First-principles data

Ga<sub>2</sub>V<sub>6</sub>C, (101)-cut slab, ~9 Å thick, indexed on the ordered crystal's axes, outermost V replaced by W by r²SCAN -> E<sub>vac</sub> − E<sub>F</sub> 4.31 eV
(101)-oriented Cu<sub>2</sub>SiSe<sub>4</sub> surface (space group I-42m, no. 121), film 18.9 angstroms in thickness by HSE06 -> E<sub>vac</sub> − E<sub>F</sub> 5.86 eV